[r2SCAN] PdY4SeS2 (P2/m): CIE 1976 lightness = 68, colour parameter a* = 1, colour coordinate b* = 5, chroma in the CIE L*a*b* colour space = 5